formula  space group  functional  enthalpy of formation [eV atom⁻¹]
Ti2Th3SiO12  C2/c, no. 15  DFT-r2SCAN  -3.7
NbRuNa2O6  P21/c, no. 14  r2SCAN+rVV10  -2.1
BiLuBa2O6  C2/m, no. 12  DFT-PBE  -2.4
AuTeBr8  P-1, no. 2  r2SCAN+D4  -0.3